Simulation summary

## amorphous InGaZnO4 (cooled at 3 K/ps), In atom (bonded to 6 O; 3.96 Å from the defect) at an O vacancy (charge +2; the missing O was bonded to 3 In; nearest metals In at 2.3 Å, In at 2.6 Å, In at 2.7 Å, Ga at 2.8 Å and Ga at 3.1 Å)
LAK on r²SCAN geometries results
remark: such values missed their lab check, which had only other elements; a learned potential made the glass
¹¹⁵In quadrupolar coupling constant C_Q: 287 MHz